Calculated properties

Formula & Space group & Theory & Result \\
\hline
tetragonal Tl3NiF5 & P4/mmm & r2SCAN+U & formation energy -2.0 eV per atom \\
Cs2NaCeF6 & Fm-3m & DFT-r2SCAN & volume 19 Å³ per atom \\